Computed values

3R-ZnIn2S4, nanosheet, 1-layer-thick film; PET-MAD-S 1.6+D3(BJ) (machine-learned potential); formation energy -0.78 eV/atom